Simulation summary

Within DFT-LDA, cubic perovskite BaSiO$_3$ (remark: doubtful) is found to have a direction-averaged hole mass m$_h$ (harmonic mean) of 0.635 m_0. Within r2SCAN+rVV10+SOC, NaCuInGaTe$_4$ (I$\bar{4}$, #82) is found to have a direction-averaged hole mass m$_h$ (harmonic mean) of 0.190 m_0.